According to r²SCAN+rVV10, the reaction N-H* + HfCp(NMe2)3 → N-Hf(NMe2)3* + CpH (HfCp(NMe2)3 = (cyclopentadienyl)tris(dimethylamido)hafnium) on (2×1)-reconstructed Si(100) with each dimer capped by one NH2 and one H (NH2 groups all on the same side of the row) (lateral cell area: 1.18 nm²) has a r(Hf–N) for the bond formed, product structure of 2.12 angstrom.